- double perovskite TaYbBa2O6: r2SCAN+D4 Yb spin magnetic moment m_s 0.94 μB
- triclinic YbNaP2S6 (P-1): revPBE+D3 Yb spin magnetic moment m_s 0.54 μB
- monoclinic Yb3K6P5S20 (C2/c): PBE+D3 Yb spin magnetic moment m_s 0.60 μB
- Yb2CdS4 (Fd-3m): r2SCAN+D4 Yb spin magnetic moment m_s 0.75 μB